Relaxed structures from a DFT study of a Ga vacancy near the interface of pseudomorphic Al0.25Ga0.75N on GaN(0001)

They can include metastable forms and reference structures, such as a clean host or a free molecule. Learned potentials proposed many of the starting structures, and made any amorphous part.

A periodic cell (Al20Ga139N160, charge +1, net moment 4 μB), relaxed in HSE06:
319
Lattice="12.7344 0 0 0 11.0283 0 0 0 25.7721" pbc="T T T"
N 3.399 1.965 0.582
N 12.517 1.968 0.626
N 1.593 9.857 0.626
N 6.374 1.841 0.705
N 9.541 1.838 0.662
N 1.59 4.605 0.707
N 4.784 4.601 0.705
N 7.956 4.592 0.708
N 11.136 4.602 0.706
N 3.191 7.347 0.707
N 12.726 7.345 0.664
N 6.37 7.353 0.662
N 9.545 7.355 0.707
N 4.781 10.106 0.706
N 7.96 10.109 0.707
N 11.13 10.104 0.707
Ga 7.961 0.917 1.335
Ga 6.37 3.676 1.346
Ga 9.546 3.671 1.334
Ga 1.587 6.45 1.336
Ga 4.793 6.438 1.335
Ga 7.953 6.432 1.333
Ga 11.132 6.439 1.335
Ga 6.378 9.178 1.335
Ga 9.536 9.183 1.349
Ga 4.813 0.893 1.358
Ga 11.09 0.889 1.359
Ga 0.003 3.736 1.371
Ga 3.18 3.726 1.358
Ga 3.237 9.168 1.371
Ga 12.679 9.163 1.359
N 4.779 0.916 3.299
N 7.959 0.918 3.291
N 11.13 0.915 3.299
N 3.183 3.684 3.299
N 6.366 3.675 3.299
N 9.549 3.672 3.291
N 12.732 3.687 3.307
N 1.589 6.435 3.293
N 4.78 6.435 3.291
N 7.956 6.434 3.29
N 11.139 6.436 3.291
N 3.19 9.186 3.307
N 6.365 9.189 3.292
N 9.549 9.191 3.3
N 12.724 9.183 3.299
N 1.588 0.918 3.563
Ga 6.377 1.841 3.94
Ga 9.537 1.841 3.944
Ga 4.785 4.604 3.94
Ga 7.958 4.598 3.934
Ga 11.128 4.604 3.94
Ga 3.188 7.34 3.941
Ga 12.727 7.34 3.945
Ga 6.37 7.353 3.94
Ga 9.545 7.352 3.937
Ga 7.956 10.109 3.938
Ga 3.233 1.868 3.955
Ga 12.679 1.868 3.953
Ga 1.591 4.602 3.951
Ga 1.589 10.049 3.954
Ga 4.782 10.106 3.951
Ga 11.134 10.106 3.952
N 3.19 1.843 5.902
N 6.367 1.838 5.89
N 9.548 1.838 5.892
N 12.724 1.843 5.902
N 1.591 4.596 5.896
N 4.775 4.596 5.89
N 7.958 4.595 5.887
N 11.139 4.597 5.89
N 3.184 7.35 5.891
N 6.367 7.353 5.89
N 9.549 7.353 5.889
N 12.732 7.351 5.893
N 1.59 10.1 5.902
N 4.775 10.109 5.896
N 7.957 10.11 5.889
N 11.141 10.109 5.896
Ga 1.59 0.919 6.531
Ga 4.782 0.917 6.541
Ga 7.957 0.918 6.535
Ga 11.134 0.917 6.541
Ga 3.185 3.684 6.541
Ga 6.368 3.677 6.533
Ga 9.547 3.677 6.533
Ga 12.73 3.684 6.541
Ga 1.591 6.436 6.537
Ga 4.777 6.434 6.534
Ga 7.958 6.432 6.531
Ga 11.137 6.434 6.535
Ga 3.188 9.185 6.541
Ga 6.369 9.189 6.535
Ga 9.546 9.188 6.535
Ga 12.727 9.186 6.542
N 1.59 0.919 8.48
N 4.775 0.919 8.487
N 7.957 0.919 8.484
N 11.14 0.919 8.487
N 3.183 3.678 8.487
N 6.366 3.676 8.485
N 9.549 3.677 8.483
N 12.733 3.678 8.489
N 1.591 6.434 8.485
N 4.774 6.434 8.484
N 7.958 6.433 8.482
N 11.141 6.434 8.484
N 3.183 9.19 8.49
N 6.366 9.191 8.484
N 9.549 9.19 8.486
N 12.732 9.19 8.488
Ga -0.001 1.837 9.126
Ga 3.182 1.838 9.123
Ga 6.367 1.838 9.127
Ga 9.548 1.839 9.124
Ga 1.592 4.597 9.128
Ga 4.775 4.597 9.127
Ga 7.959 4.596 9.124
Ga 11.139 4.597 9.127
Ga 3.183 7.35 9.128
Ga 6.367 7.352 9.123
Ga 9.549 7.351 9.125
Ga 12.732 7.351 9.126
Ga 1.589 10.11 9.126
Ga 4.777 10.11 9.128
Ga 7.957 10.11 9.126
Ga 11.141 10.11 9.128
N 0 1.836 11.077
N 3.183 1.838 11.072
N 6.367 1.836 11.078
N 9.55 1.839 11.073
N 1.593 4.597 11.079
N 4.772 4.597 11.078
N 7.96 4.597 11.077
N 11.139 4.597 11.078
N 3.183 7.35 11.079
N -0.001 7.353 11.074
N 6.367 7.353 11.072
N 9.55 7.35 11.077
N 1.589 10.112 11.078
N 4.777 10.111 11.079
N 7.956 10.111 11.078
N 11.144 10.111 11.079
Ga 1.593 0.921 11.718
Ga 4.772 0.921 11.718
Ga 7.96 0.921 11.718
Ga 11.14 0.921 11.718
Ga -0.001 3.676 11.707
Ga 3.183 3.674 11.718
Ga 6.367 3.677 11.706
Ga 9.55 3.675 11.718
Ga 1.589 6.435 11.719
Ga 4.777 6.435 11.718
Ga 7.956 6.435 11.717
Ga 11.143 6.435 11.718
Ga -0.001 9.189 11.718
Ga 3.183 9.191 11.707
Ga 6.367 9.188 11.718
Ga 9.55 9.191 11.707
N 1.621 0.937 13.676
N 4.745 0.937 13.676
N 7.989 0.937 13.675
N 11.112 0.937 13.676
N 3.183 3.642 13.676
N 9.55 3.642 13.675
N -0.001 3.677 13.652
N 6.367 3.677 13.652
N 1.561 6.451 13.676
N 4.805 6.451 13.675
N 7.928 6.451 13.674
N 11.172 6.451 13.676
N -0.001 9.157 13.676
N 3.183 9.191 13.652
N 6.366 9.156 13.675
N 9.55 9.191 13.652
Ga -0.001 1.841 14.291
Al 3.183 1.839 14.278
Ga 6.367 1.841 14.291
Al 9.55 1.839 14.277
Ga 1.59 4.595 14.291
Ga 4.776 4.595 14.291
Ga 7.957 4.595 14.29
Ga 11.143 4.595 14.291
Al -0.001 7.353 14.277
Ga 3.183 7.355 14.291
Al 6.367 7.353 14.277
Ga 9.55 7.354 14.291
Ga 1.593 10.109 14.291
Ga 4.773 10.109 14.291
Ga 7.96 10.109 14.29
Ga 11.14 10.109 14.291
N 3.183 1.839 16.173
N 9.551 1.839 16.172
N 0 1.874 16.248
N 6.367 1.874 16.247
N 1.561 4.578 16.247
N 4.805 4.579 16.247
N 7.929 4.579 16.246
N 11.172 4.579 16.247
N -0.001 7.353 16.172
N 3.184 7.388 16.246
N 6.368 7.353 16.171
N 9.55 7.388 16.246
N 1.622 10.093 16.248
N 4.745 10.093 16.247
N 7.989 10.093 16.246
N 11.112 10.093 16.247
Ga 1.599 0.924 16.847
Ga 4.768 0.924 16.846
Ga 7.966 0.924 16.845
Ga 11.135 0.924 16.846
Al -0.001 3.677 16.843
Ga 3.184 3.669 16.846
Al 6.367 3.677 16.841
Ga 9.55 3.669 16.846
Ga 1.584 6.439 16.844
Ga 4.783 6.439 16.845
Ga 7.952 6.438 16.846
Ga 11.149 6.438 16.846
Ga 0 9.183 16.846
Al 3.183 9.191 16.842
Ga 6.368 9.182 16.845
Al 9.55 9.191 16.842
N 6.368 3.678 18.735
N 12.733 3.677 18.737
N 3.183 9.191 18.737
N 9.549 9.19 18.735
N 1.624 0.939 18.808
N 4.743 0.939 18.806
N 7.992 0.938 18.803
N 11.11 0.939 18.806
N 3.184 3.64 18.806
N 9.55 3.64 18.804
N 1.559 6.454 18.802
N 4.809 6.454 18.804
N 7.927 6.452 18.805
N 11.174 6.453 18.804
N 0 9.154 18.806
N 6.368 9.153 18.803
Ga -0.001 1.847 19.401
Al 3.185 1.84 19.401
Ga 6.37 1.848 19.4
Al 9.549 1.84 19.401
Ga 1.585 4.595 19.398
Ga 4.785 4.594 19.4
Ga 7.953 4.593 19.404
Ga 11.146 4.594 19.401
Al -0.001 7.352 19.401
Ga 3.184 7.359 19.4
Al 6.368 7.353 19.403
Ga 9.55 7.361 19.404
Ga 1.598 10.105 19.401
Ga 4.771 10.105 19.398
Ga 7.965 10.106 19.403
Ga 11.133 10.105 19.399
N 3.185 1.84 21.299
N 9.549 1.841 21.293
N -0.001 7.351 21.294
N 6.369 7.353 21.296
N 0 1.877 21.369
N 6.371 1.878 21.361
N 1.559 4.582 21.359
N 4.812 4.58 21.361
N 7.927 4.577 21.366
N 11.172 4.579 21.363
N 3.185 7.388 21.362
N 9.55 7.39 21.366
N 1.624 10.091 21.369
N 4.747 10.089 21.358
N 7.991 10.092 21.365
N 11.107 10.09 21.36
Ga 1.599 0.924 21.946
Ga 4.778 0.92 21.946
Ga 3.185 3.68 21.947
Ga 7.967 0.924 21.961
Ga 11.128 0.92 21.951
Al -0.001 3.685 21.953
Al 6.369 3.677 21.963
Ga 9.55 3.669 21.962
Ga 1.585 6.441 21.96
Ga 4.785 6.439 21.96
Ga 7.952 6.437 21.963
Ga 11.148 6.439 21.961
Al 3.19 9.188 21.953
Ga 6.37 9.181 21.961
Al 9.548 9.19 21.963
Ga 12.726 9.179 21.95
N 0.002 3.687 23.85
N 3.192 9.19 23.849
N 1.627 0.941 23.94
N 4.749 0.934 23.906
N 7.994 0.939 23.923
N 11.104 0.934 23.912
N 3.182 3.649 23.907
N 9.552 3.636 23.926
N 6.366 3.676 23.862
N 1.558 6.459 23.926
N 4.811 6.455 23.923
N 7.925 6.452 23.925
N 11.176 6.455 23.924
N 6.368 9.151 23.924
N 9.549 9.19 23.862
N 12.726 9.151 23.912
Al 3.196 1.847 24.465
Ga 6.37 1.843 24.517
Al 9.55 1.838 24.528
Ga 12.73 1.848 24.467
Ga 1.588 4.599 24.514
Ga 4.782 4.596 24.517
Ga 7.955 4.592 24.522
Ga 11.145 4.596 24.518
Ga 3.188 7.358 24.517
Al 6.37 7.352 24.53
Ga 9.548 7.356 24.52
Al 12.732 7.354 24.528
Ga 1.596 10.103 24.466
Ga 4.775 10.107 24.514
Ga 7.963 10.108 24.52
Ga 11.134 10.106 24.515

A periodic cell (Al20Ga139N160, net moment 3 μB), relaxed in HSE06:
319
Lattice="12.7344 0 0 0 11.0283 0 0 0 25.7721" pbc="T T T"
N 3.338 1.93 0.611
N 6.371 1.836 0.714
N 9.545 1.834 0.67
N 12.573 1.936 0.653
N 1.591 4.609 0.712
N 4.778 4.601 0.714
N 7.956 4.59 0.714
N 11.141 4.601 0.714
N 3.191 7.355 0.714
N 6.37 7.352 0.668
N 9.546 7.353 0.712
N 12.726 7.351 0.67
N 1.594 9.921 0.651
N 4.784 10.106 0.711
N 7.96 10.107 0.712
N 11.129 10.103 0.711
Ga 7.962 0.918 1.338
Ga 6.363 3.672 1.347
Ga 9.552 3.667 1.335
Ga 4.786 6.437 1.338
Ga 7.953 6.431 1.336
Ga 11.14 6.438 1.338
Ga 1.587 6.451 1.337
Ga 6.373 9.181 1.338
Ga 4.774 0.904 1.353
Ga 11.124 0.898 1.355
Ga 0.014 3.704 1.366
Ga 3.17 3.688 1.352
Ga 3.214 9.194 1.368
Ga 9.542 9.185 1.351
Ga 12.704 9.186 1.355
N 4.781 0.916 3.301
N 7.959 0.918 3.296
N 11.13 0.916 3.301
N 3.184 3.685 3.3
N 6.366 3.675 3.302
N 9.549 3.673 3.295
N 12.732 3.688 3.308
N 1.589 6.437 3.297
N 4.78 6.436 3.296
N 7.956 6.434 3.295
N 11.139 6.436 3.296
N 3.191 9.185 3.309
N 6.367 9.188 3.296
N 9.548 9.19 3.304
N 12.724 9.183 3.301
N 1.589 0.919 3.479
Ga 6.37 1.838 3.935
Ga 9.544 1.839 3.938
Ga 3.202 1.85 3.922
Ga 12.711 1.85 3.921
Ga 1.592 4.599 3.941
Ga 4.779 4.599 3.934
Ga 7.958 4.595 3.931
Ga 11.135 4.6 3.935
Ga 3.186 7.346 3.936
Ga 12.73 7.347 3.939
Ga 6.368 7.353 3.937
Ga 9.547 7.352 3.934
Ga 1.589 10.086 3.921
Ga 4.779 10.11 3.942
Ga 7.957 10.109 3.935
Ga 11.139 10.109 3.943
N 3.19 1.843 5.892
N 6.368 1.838 5.891
N 9.547 1.839 5.893
N 12.725 1.843 5.891
N 1.591 4.597 5.894
N 4.776 4.597 5.891
N 7.958 4.596 5.889
N 11.139 4.597 5.891
N 3.184 7.35 5.891
N 6.367 7.353 5.892
N 9.549 7.353 5.891
N 12.732 7.351 5.893
N 1.59 10.1 5.891
N 4.776 10.109 5.895
N 7.958 10.11 5.891
N 11.14 10.109 5.895
Ga 1.59 0.919 6.508
Ga 4.776 0.92 6.527
Ga 7.957 0.919 6.528
Ga 11.14 0.92 6.528
Ga 3.184 3.679 6.527
Ga 6.367 3.676 6.526
Ga 9.549 3.677 6.527
Ga 12.731 3.679 6.527
Ga 1.591 6.434 6.529
Ga 4.776 6.433 6.528
Ga 7.958 6.433 6.527
Ga 11.139 6.433 6.528
Ga 3.183 9.189 6.528
Ga 6.367 9.19 6.529
Ga 9.548 9.19 6.529
Ga 12.732 9.189 6.528
N 1.59 0.919 8.472
N 4.775 0.919 8.483
N 7.957 0.919 8.483
N 11.141 0.919 8.483
N 3.183 3.678 8.482
N 6.366 3.676 8.484
N 9.549 3.677 8.482
N 12.733 3.678 8.485
N 1.591 6.434 8.483
N 4.774 6.434 8.483
N 7.958 6.433 8.482
N 11.141 6.434 8.483
N 3.183 9.19 8.485
N 6.367 9.191 8.483
N 9.549 9.19 8.486
N 12.732 9.19 8.483
Ga 0.001 1.836 9.115
Ga 3.181 1.838 9.112
Ga 6.366 1.837 9.119
Ga 9.55 1.839 9.117
Ga 1.592 4.596 9.119
Ga 4.774 4.596 9.119
Ga 7.959 4.596 9.119
Ga 11.14 4.596 9.119
Ga -0.001 7.353 9.117
Ga 3.183 7.351 9.12
Ga 6.367 7.352 9.117
Ga 9.549 7.351 9.12
Ga 1.59 10.112 9.115
Ga 4.776 10.11 9.119
Ga 7.957 10.11 9.12
Ga 11.142 10.11 9.119
N 0 1.836 11.073
N 3.182 1.838 11.067
N 6.366 1.836 11.075
N 9.55 1.839 11.07
N 1.593 4.597 11.075
N 4.772 4.597 11.075
N 7.96 4.597 11.075
N 11.139 4.597 11.075
N 3.183 7.35 11.076
N 9.55 7.35 11.076
N -0.001 7.353 11.07
N 6.367 7.353 11.07
N 1.589 10.112 11.073
N 4.777 10.111 11.075
N 7.956 10.111 11.076
N 11.144 10.111 11.075
Ga 1.593 0.921 11.711
Ga 4.772 0.921 11.712
Ga 7.96 0.921 11.713
Ga 11.14 0.921 11.712
Ga -0.001 3.676 11.7
Ga 3.183 3.674 11.712
Ga 6.366 3.677 11.702
Ga 9.55 3.674 11.713
Ga 1.589 6.435 11.713
Ga 4.777 6.435 11.713
Ga 7.956 6.435 11.713
Ga 11.144 6.435 11.713
Ga 0 9.189 11.712
Ga 3.182 9.191 11.7
Ga 6.366 9.188 11.713
Ga 9.55 9.191 11.702
N -0.001 3.676 13.648
N 6.366 3.677 13.649
N 3.182 9.191 13.648
N 9.55 9.191 13.649
N 1.621 0.937 13.672
N 4.744 0.937 13.672
N 7.988 0.937 13.673
N 11.112 0.937 13.672
N 3.183 3.642 13.672
N 9.55 3.642 13.673
N 1.561 6.451 13.673
N 4.805 6.451 13.673
N 7.928 6.451 13.673
N 11.172 6.451 13.673
N -0.001 9.156 13.672
N 6.366 9.156 13.673
Ga -0.001 1.84 14.288
Al 3.183 1.839 14.274
Ga 6.366 1.84 14.289
Al 9.55 1.839 14.275
Ga 1.589 4.595 14.288
Ga 4.776 4.595 14.289
Ga 7.957 4.595 14.289
Ga 11.143 4.595 14.289
Al -0.001 7.353 14.274
Ga 3.183 7.355 14.288
Al 6.367 7.353 14.275
Ga 9.55 7.354 14.289
Ga 1.593 10.109 14.288
Ga 4.773 10.109 14.288
Ga 7.96 10.109 14.289
Ga 11.14 10.109 14.289
N 3.183 1.839 16.169
N 9.55 1.839 16.169
N -0.001 1.874 16.244
N 6.367 1.874 16.245
N 1.561 4.578 16.244
N 4.805 4.578 16.245
N 7.928 4.578 16.245
N 11.172 4.579 16.245
N -0.001 7.353 16.169
N 3.183 7.388 16.244
N 6.367 7.353 16.17
N 9.55 7.388 16.245
N 1.621 10.093 16.244
N 4.745 10.092 16.244
N 7.989 10.092 16.245
N 11.111 10.092 16.245
Ga 1.598 0.924 16.847
Ga 4.768 0.924 16.847
Ga 7.966 0.924 16.848
Ga 11.134 0.924 16.847
Al -0.001 3.677 16.843
Ga 3.183 3.669 16.847
Al 6.367 3.677 16.844
Ga 9.55 3.668 16.848
Ga 1.584 6.438 16.846
Ga 4.782 6.438 16.848
Ga 7.951 6.438 16.849
Ga 11.149 6.438 16.848
Ga -0.001 9.182 16.847
Al 3.183 9.191 16.843
Ga 6.367 9.182 16.848
Al 9.55 9.191 16.844
N 6.367 3.677 18.736
N 12.733 3.678 18.735
N 3.183 9.19 18.735
N 9.549 9.19 18.735
N 1.624 0.939 18.804
N 4.743 0.939 18.803
N 7.991 0.938 18.804
N 11.109 0.939 18.804
N 3.183 3.64 18.804
N 9.55 3.639 18.805
N 1.559 6.454 18.803
N 4.808 6.453 18.804
N 7.926 6.452 18.806
N 11.174 6.453 18.805
N -0.001 9.153 18.803
N 6.367 9.153 18.804
Al 3.184 1.84 19.405
Ga 6.368 1.847 19.408
Al 9.55 1.839 19.407
Ga 12.733 1.847 19.405
Ga 1.584 4.594 19.406
Ga 4.783 4.593 19.408
Ga 7.952 4.591 19.411
Ga 11.148 4.593 19.409
Al -0.001 7.352 19.407
Ga 3.183 7.36 19.408
Al 6.367 7.353 19.408
Ga 9.55 7.36 19.41
Ga 1.598 10.105 19.405
Ga 4.769 10.105 19.405
Ga 7.965 10.106 19.409
Ga 11.134 10.106 19.406
N 3.184 1.84 21.294
N 9.549 1.839 21.297
N -0.001 7.352 21.296
N 6.367 7.352 21.298
N 6.368 1.877 21.365
N 12.733 1.877 21.364
N 1.558 4.58 21.362
N 4.809 4.578 21.365
N 7.926 4.576 21.369
N 11.173 4.578 21.366
N 3.184 7.389 21.365
N 9.55 7.39 21.368
N 1.623 10.091 21.363
N 4.744 10.09 21.361
N 7.99 10.091 21.367
N 11.107 10.09 21.362
Ga 1.599 0.925 21.957
Ga 4.77 0.922 21.963
Ga 7.966 0.924 21.972
Ga 11.132 0.923 21.965
Al 0 3.68 21.966
Ga 3.183 3.673 21.963
Al 6.366 3.676 21.973
Ga 9.551 3.668 21.973
Ga 1.584 6.44 21.971
Ga 4.782 6.438 21.972
Ga 7.951 6.437 21.972
Ga 11.15 6.438 21.972
Al 3.185 9.19 21.965
Ga 6.367 9.182 21.97
Al 9.549 9.19 21.971
Ga 12.731 9.182 21.965
N 1.624 0.94 23.92
N 4.742 0.935 23.916
N 7.993 0.939 23.929
N 11.108 0.936 23.919
N 3.179 3.642 23.916
N 9.552 3.636 23.93
N 0.003 3.681 23.858
N 6.364 3.675 23.868
N 1.557 6.459 23.929
N 4.808 6.454 23.929
N 7.924 6.451 23.929
N 11.177 6.454 23.929
N 3.187 9.194 23.857
N 6.367 9.15 23.928
N 9.549 9.189 23.865
N 12.73 9.154 23.919
Ga 0.01 1.84 24.51
Al 3.179 1.838 24.515
Ga 6.363 1.841 24.532
Al 9.554 1.836 24.54
Ga 1.587 4.597 24.528
Ga 4.775 4.591 24.532
Ga 7.954 4.59 24.531
Ga 11.151 4.592 24.532
Al 0 7.359 24.54
Ga 3.184 7.364 24.531
Al 6.367 7.351 24.539
Ga 9.55 7.356 24.53
Ga 1.596 10.12 24.508
Ga 4.771 10.108 24.527
Ga 7.963 10.107 24.529
Ga 11.137 10.107 24.526

A periodic cell (Al20Ga139N160, net moment 1 μB), relaxed in HSE06:
319
Lattice="12.7344 0 0 0 11.0283 0 0 0 25.7721" pbc="T T T"
N 3.252 1.881 0.644
N 12.527 1.962 0.631
N 1.594 9.869 0.63
N 6.38 1.836 0.717
N 9.547 1.836 0.668
N 1.597 4.609 0.712
N 4.781 4.61 0.717
N 7.958 4.593 0.714
N 11.14 4.601 0.712
N 12.729 7.347 0.669
N 3.194 7.356 0.712
N 6.373 7.359 0.669
N 9.548 7.354 0.711
N 4.787 10.113 0.711
N 7.965 10.109 0.711
N 11.132 10.103 0.711
Ga 4.724 0.944 1.322
Ga 7.953 0.922 1.335
Ga 3.18 3.626 1.321
Ga 6.358 3.67 1.34
Ga 9.549 3.67 1.333
Ga 1.598 6.443 1.334
Ga 4.79 6.432 1.334
Ga 7.951 6.433 1.333
Ga 11.138 6.437 1.335
Ga 6.372 9.191 1.335
Ga 9.538 9.184 1.349
Ga 11.101 0.891 1.358
Ga 0.02 3.726 1.363
Ga 3.238 9.187 1.364
Ga 12.688 9.168 1.357
N 4.783 0.919 3.296
N 7.963 0.918 3.296
N 11.132 0.916 3.302
N 0 3.688 3.306
N 3.187 3.687 3.296
N 6.369 3.677 3.301
N 9.552 3.674 3.294
N 1.591 6.439 3.296
N 4.782 6.44 3.296
N 7.958 6.436 3.294
N 11.141 6.437 3.294
N 3.193 9.189 3.307
N 6.369 9.191 3.296
N 9.552 9.191 3.304
N 12.725 9.184 3.302
N 1.586 0.918 3.567
Ga 6.371 1.838 3.926
Ga 9.539 1.842 3.939
Ga 3.231 1.868 3.927
Ga 12.685 1.869 3.944
Ga 1.603 4.599 3.936
Ga 4.779 4.601 3.925
Ga 7.957 4.597 3.928
Ga 11.134 4.603 3.934
Ga 3.191 7.345 3.934
Ga 12.732 7.341 3.94
Ga 6.37 7.356 3.935
Ga 9.547 7.353 3.933
Ga 1.593 10.053 3.945
Ga 4.784 10.119 3.937
Ga 7.957 10.111 3.934
Ga 11.138 10.107 3.948
N 3.19 1.844 5.896
N 6.369 1.839 5.888
N 9.55 1.84 5.893
N 12.725 1.845 5.901
N 1.592 4.598 5.893
N 4.777 4.598 5.888
N 7.96 4.597 5.887
N 11.141 4.598 5.89
N -0.001 7.352 5.893
N 3.185 7.352 5.891
N 6.369 7.354 5.891
N 9.551 7.354 5.89
N 1.591 10.1 5.901
N 4.777 10.111 5.893
N 7.96 10.111 5.891
N 11.142 10.11 5.898
Ga 1.594 0.922 6.52
Ga 4.78 0.92 6.528
Ga 7.957 0.92 6.527
Ga 11.136 0.919 6.536
Ga -0.001 3.685 6.533
Ga 3.187 3.682 6.527
Ga 6.368 3.677 6.523
Ga 9.549 3.679 6.527
Ga 1.593 6.435 6.529
Ga 4.778 6.433 6.526
Ga 7.959 6.433 6.526
Ga 11.14 6.434 6.529
Ga 3.191 9.188 6.533
Ga 6.369 9.191 6.528
Ga 9.547 9.19 6.53
Ga 12.73 9.187 6.536
N 1.591 0.92 8.477
N 4.776 0.92 8.483
N 7.959 0.92 8.482
N 11.141 0.92 8.486
N -0.001 3.679 8.487
N 3.184 3.679 8.482
N 6.367 3.677 8.482
N 9.551 3.678 8.482
N 1.592 6.435 8.483
N 4.775 6.435 8.481
N 7.959 6.434 8.481
N 11.142 6.434 8.483
N 3.184 9.191 8.487
N 6.367 9.192 8.482
N 9.55 9.191 8.486
N 12.733 9.191 8.487
Ga 0.001 1.838 9.119
Ga 3.183 1.84 9.114
Ga 6.367 1.839 9.119
Ga 9.549 1.84 9.119
Ga 1.594 4.598 9.121
Ga 4.775 4.597 9.118
Ga 7.959 4.597 9.118
Ga 11.14 4.597 9.121
Ga 0 7.352 9.12
Ga 3.185 7.351 9.121
Ga 6.367 7.353 9.116
Ga 9.55 7.352 9.12
Ga 1.591 10.112 9.119
Ga 4.778 10.112 9.12
Ga 7.957 10.111 9.12
Ga 11.142 10.11 9.123
N 0 1.836 11.075
N 3.183 1.839 11.068
N 6.367 1.837 11.075
N 9.55 1.84 11.071
N 1.594 4.598 11.076
N 4.773 4.598 11.074
N 7.961 4.598 11.074
N 11.139 4.598 11.076
N 0 7.353 11.071
N 3.183 7.35 11.076
N 6.367 7.353 11.069
N 9.55 7.351 11.076
N 1.589 10.112 11.075
N 4.778 10.112 11.075
N 7.956 10.112 11.076
N 11.144 10.112 11.077
Ga 1.594 0.922 11.713
Ga 4.773 0.922 11.713
Ga 7.96 0.921 11.714
Ga 11.14 0.922 11.714
Ga -0.001 3.677 11.702
Ga 3.184 3.675 11.713
Ga 6.367 3.677 11.701
Ga 9.55 3.675 11.714
Ga 1.59 6.435 11.714
Ga 4.777 6.435 11.713
Ga 7.956 6.435 11.713
Ga 11.144 6.435 11.715
Ga 0 9.189 11.714
Ga 3.183 9.191 11.702
Ga 6.367 9.189 11.714
Ga 9.55 9.191 11.703
N -0.001 3.677 13.649
N 6.367 3.677 13.648
N 3.183 9.191 13.648
N 9.55 9.191 13.649
N 1.621 0.938 13.672
N 4.745 0.937 13.672
N 7.988 0.937 13.673
N 11.112 0.937 13.673
N 3.183 3.642 13.672
N 9.55 3.642 13.673
N 1.561 6.452 13.673
N 4.805 6.452 13.672
N 7.928 6.451 13.672
N 11.172 6.452 13.673
N -0.001 9.157 13.673
N 6.366 9.156 13.672
Ga -0.001 1.841 14.289
Al 3.183 1.839 14.275
Ga 6.367 1.841 14.289
Al 9.55 1.839 14.276
Ga 1.59 4.595 14.289
Ga 4.777 4.595 14.289
Ga 7.956 4.595 14.29
Ga 11.143 4.595 14.29
Al -0.001 7.353 14.276
Ga 3.183 7.355 14.289
Al 6.367 7.353 14.276
Ga 9.55 7.355 14.29
Ga 1.593 10.109 14.289
Ga 4.773 10.109 14.289
Ga 7.96 10.109 14.29
Ga 11.14 10.109 14.29
N 3.183 1.839 16.168
N 9.55 1.839 16.169
N -0.001 1.874 16.244
N 6.367 1.874 16.244
N 1.56 4.578 16.244
N 4.805 4.579 16.244
N 7.928 4.579 16.245
N 11.172 4.579 16.245
N -0.001 7.353 16.169
N 3.183 7.388 16.244
N 6.367 7.353 16.169
N 9.549 7.388 16.245
N 1.621 10.093 16.244
N 4.745 10.092 16.244
N 7.988 10.093 16.244
N 11.111 10.092 16.245
Ga 1.598 0.924 16.847
Ga 4.768 0.924 16.847
Ga 7.965 0.924 16.848
Ga 11.134 0.924 16.848
Al -0.001 3.677 16.844
Ga 3.183 3.669 16.847
Al 6.366 3.677 16.844
Ga 9.549 3.669 16.849
Ga 1.584 6.438 16.847
Ga 4.782 6.438 16.848
Ga 7.95 6.438 16.85
Ga 11.148 6.438 16.848
Ga -0.001 9.182 16.848
Al 3.183 9.191 16.843
Ga 6.367 9.182 16.848
Al 9.549 9.191 16.844
N 6.366 3.677 18.735
N 12.733 3.678 18.735
N 3.183 9.19 18.734
N 9.548 9.19 18.735
N 1.623 0.939 18.803
N 4.742 0.939 18.801
N 7.99 0.938 18.804
N 11.108 0.939 18.804
N 3.183 3.64 18.802
N 9.548 3.64 18.804
N 1.559 6.453 18.802
N 4.808 6.452 18.803
N 7.925 6.452 18.806
N 11.173 6.453 18.804
N 6.367 9.152 18.803
N 12.733 9.153 18.803
Ga -0.001 1.847 19.406
Al 3.184 1.84 19.404
Ga 6.365 1.847 19.41
Al 9.548 1.839 19.407
Ga 1.585 4.593 19.406
Ga 4.781 4.592 19.41
Ga 7.95 4.591 19.411
Ga 11.147 4.592 19.407
Al -0.001 7.352 19.406
Ga 3.183 7.359 19.407
Al 6.366 7.353 19.409
Ga 9.549 7.36 19.41
Ga 1.598 10.106 19.406
Ga 4.769 10.107 19.406
Ga 7.964 10.106 19.41
Ga 11.133 10.105 19.404
N 3.184 1.84 21.291
N 9.547 1.84 21.296
N -0.001 7.351 21.295
N 6.366 7.352 21.298
N 6.365 1.876 21.365
N 12.732 1.877 21.364
N 1.559 4.58 21.36
N 4.807 4.576 21.365
N 7.924 4.576 21.369
N 11.171 4.579 21.364
N 3.184 7.388 21.363
N 9.549 7.39 21.367
N 1.624 10.09 21.364
N 4.744 10.091 21.36
N 7.99 10.092 21.367
N 11.106 10.09 21.361
Ga 1.603 0.927 21.96
Ga 4.765 0.924 21.973
Ga 7.962 0.925 21.972
Ga 11.13 0.922 21.96
Al 0 3.683 21.962
Ga 3.182 3.667 21.973
Al 6.363 3.675 21.976
Ga 9.548 3.668 21.971
Ga 1.585 6.438 21.97
Ga 4.782 6.435 21.973
Ga 7.949 6.437 21.972
Ga 11.149 6.438 21.97
Al 3.188 9.189 21.962
Ga 6.365 9.182 21.971
Al 9.547 9.19 21.97
Ga 12.73 9.181 21.959
N 1.625 0.94 23.919
N 4.738 0.935 23.918
N 7.991 0.94 23.928
N 11.104 0.935 23.915
N 3.177 3.64 23.918
N 9.551 3.636 23.93
N 0.002 3.685 23.853
N 6.363 3.675 23.868
N 1.558 6.459 23.928
N 4.81 6.452 23.928
N 7.924 6.451 23.929
N 11.177 6.454 23.928
N 3.19 9.191 23.852
N 6.368 9.15 23.927
N 9.549 9.19 23.865
N 12.728 9.152 23.915
Ga 0.011 1.842 24.481
Ga 6.355 1.84 24.539
Al 9.55 1.837 24.536
Ga 1.593 4.594 24.528
Ga 4.771 4.587 24.54
Ga 7.95 4.589 24.531
Ga 11.149 4.592 24.526
Al 0.001 7.355 24.535
Ga 3.187 7.362 24.527
Al 6.366 7.352 24.54
Ga 9.548 7.356 24.527
Ga 1.6 10.12 24.48
Ga 4.772 10.114 24.528
Ga 7.961 10.109 24.527
Ga 11.137 10.107 24.52
Al 3.182 1.839 24.588
